[DFT-r2SCAN] RuCo2Al3 intermetallic (space group P4/mmm): electronic density of states near the Fermi level (within about 0.2 eV) = 0.327 states/eV per atom, orientationally averaged unscreened plasma frequency = 4.460 eV, ab-plane unscreened plasma frequency = 4.713 eV, ωp ∥ c = 3.908 eV, directionally averaged resistivity–mean free path product = 14.13 10⁻¹⁶ Ω m², basal-plane ρλ = 12.26 10⁻¹⁶ Ω m²
[MS2] Y3PtAl3Sn2 intermetallic (space group P-62m): electronic density of states near the Fermi level (within about 0.2 eV) = 0.485 states/eV per atom
[DFT-r2SCAN] NbRuMo2 (space group P4/mmm): electronic density of states near the Fermi level (within about 0.2 eV) = 1.004 states/eV per atom, avg. Fermi velocity vF = 3.941 10⁵ m/s, orientationally averaged unscreened plasma frequency = 5.853 eV, ab-plane unscreened plasma frequency = 5.682 eV, ωp ∥ c = 6.181 eV, directionally averaged resistivity–mean free path product = 7.108 10⁻¹⁶ Ω m²
[vdW-DF-cx] PdPtBr6 (palladium platinum bromide) (space group R-3) (remark: doubtful: a missing or small moment may come from starting with too little spin, or none): electronic density of states near the Fermi level (within about 0.2 eV) = 0.809 states/eV per atom
[AM05] AgInGa intermetallic (space group Ima2): electronic density of states near the Fermi level (within about 0.2 eV) = 0.384 states/eV per atom
[TASK] Nb4N5 (niobium nitride) (space group I4/m), (001)-plane biaxial strain: -0.8%: electronic density of states near the Fermi level (within about 0.2 eV) = 0.178 states/eV per atom
[DFT-PBEsol] L12 Pt3Ag (space group Pm-3m), (001)-plane biaxial strain: +2.4%: electronic density of states near the Fermi level (within about 0.2 eV) = 0.910 states/eV per atom, avg. Fermi velocity vF = 4.206 10⁵ m/s, average in-plane stress (tensile positive) = 3.937 GPa
[DFT-r2SCAN] Nb3RuCN2 (space group Imm2): electronic density of states near the Fermi level (within about 0.2 eV) = 0.530 states/eV per atom
[rVV10] Cu5Ga intermetallic (space group Cmmm): electronic density of states near the Fermi level (within about 0.2 eV) = 0.311 states/eV per atom
[vdW-DF-cx] ScHfN2 (scandium hafnium nitride) (space group P63/mmc): electronic density of states near the Fermi level (within about 0.2 eV) = 0.285 states/eV per atom
[DFT-PBEsol] W3Te (tungsten telluride) (space group Pm-3n): electronic density of states near the Fermi level (within about 0.2 eV) = 0.652 states/eV per atom, G_VRH = 75.35 GPa, isotropic Young's modulus in the Voigt–Reuss–Hill (VRH) scheme = 205.2 GPa, C11 = 396.5 GPa, C12 = 171.7 GPa, C44 = 57.34 GPa
[OFR2] NbPd2 (space group Immm), -3% biaxial strain in the (100) plane: electronic density of states near the Fermi level (within about 0.2 eV) = 0.599 states/eV per atom, avg. Fermi velocity vF = 4.982 10⁵ m/s, energy relative to the unstrained structure = 30.44 meV per atom, average in-plane stress (tensile positive) = -9.957 GPa
[DFT-r2SCAN] BaPdAlSi2 (barium palladium aluminum silicide) (space group I-4m2): electronic density of states near the Fermi level (within about 0.2 eV) = 0.278 states/eV per atom, orientationally averaged unscreened plasma frequency = 4.137 eV, ab-plane unscreened plasma frequency = 4.539 eV, ωp ∥ c = 3.186 eV, directionally averaged resistivity–mean free path product = 20.72 10⁻¹⁶ Ω m², basal-plane ρλ = 18.17 10⁻¹⁶ Ω m²
[WC] LaYCuZn intermetallic (space group P4mm): electronic density of states near the Fermi level (within about 0.2 eV) = 0.968 states/eV per atom, avg. Fermi velocity vF = 3.090 10⁵ m/s
[DFT-PBEsol] BeCu2 intermetallic (space group I4/mmm), constrained to the BeAu2 lattice: electronic density of states near the Fermi level (within about 0.2 eV) = 0.324 states/eV per atom, avg. Fermi velocity vF = 8.871 10⁵ m/s, orientationally averaged unscreened plasma frequency = 7.517 eV, ab-plane unscreened plasma frequency = 7.489 eV, ωp ∥ c = 7.572 eV, directionally averaged resistivity–mean free path product = 8.448 10⁻¹⁶ Ω m²
[DFT-PBEsol] PdCuAsO (space group P4/nmm): electronic density of states near the Fermi level (within about 0.2 eV) = 0.518 states/eV per atom, G_VRH = 15.89 GPa, isotropic Young's modulus in the Voigt–Reuss–Hill (VRH) scheme = 45.22 GPa, C11 = 160.0 GPa, C12 = 119.2 GPa, C13 = 66.63 GPa
[r2SCAN+SOC] HfCu2 (space group P6/mmm): electronic density of states near the Fermi level (within about 0.2 eV) = 0.461 states/eV per atom, avg. Fermi velocity vF = 4.668 10⁵ m/s
[HISS] Ti2AlN (titanium aluminum nitride) (space group P63/mmc), under uniaxial strain of -1% in the [1-100] direction: electronic density of states near the Fermi level (within about 0.2 eV) = 0.335 states/eV per atom, energy relative to the unstrained structure = 1.389 meV per atom, uniaxial tensile stress (negative in compression) = -3.513 GPa
[DFT-HSE06] Hf2V3Co intermetallic (space group R-3m), +2% strain along [11-20], no Poisson relaxation: electronic density of states near the Fermi level (within about 0.2 eV) = 0.295 states/eV per atom, energy relative to the unstrained structure = 4.913 meV per atom, uniaxial tensile stress (negative in compression) = 5.074 GPa
[r2SCAN+SOC] CdRh2In (space group Fm-3m): electronic density of states near the Fermi level (within about 0.2 eV) = 0.350 states/eV per atom, avg. Fermi velocity vF = 6.217 10⁵ m/s
[DFT-PBEsol] LaAg intermetallic (space group Cmcm): electronic density of states near the Fermi level (within about 0.2 eV) = 1.033 states/eV per atom, avg. Fermi velocity vF = 2.677 10⁵ m/s, orientationally averaged unscreened plasma frequency = 3.006 eV, directionally averaged resistivity–mean free path product = 18.38 10⁻¹⁶ Ω m²
[DFT-r2SCAN] ZrAgAl2 (space group P4/mmm), on the lattice of ZrCuAl2: electronic density of states near the Fermi level (within about 0.2 eV) = 0.364 states/eV per atom, avg. Fermi velocity vF = 6.194 10⁵ m/s, orientationally averaged unscreened plasma frequency = 5.092 eV, ab-plane unscreened plasma frequency = 4.780 eV, ωp ∥ c = 5.665 eV, directionally averaged resistivity–mean free path product = 13.80 10⁻¹⁶ Ω m²
[DFT-r2SCAN] BaAl2Ge2 (barium aluminum germanide) (space group I4/mmm) (remark: doubtful: it relaxed to a cell whose proportions differ from the given one's by over 8%): electronic density of states near the Fermi level (within about 0.2 eV) = 0.184 states/eV per atom
[WC] ZnSc3Ru2 intermetallic (space group P4/mmm): electronic density of states near the Fermi level (within about 0.2 eV) = 0.635 states/eV per atom